DFT results

Q: What does r2SCAN+rVV10 give for the lead gallium telluride PbGa3Te4 (C2/m, monoclinic)?
A: The net spin moment is 0.00 μB per atom.

Task: estimate the r2SCAN+D4 result for germanium ditelluride (P2_1/c, monoclinic).
Answer: rigidity modulus 8 GPa and E-modulus 20 GPa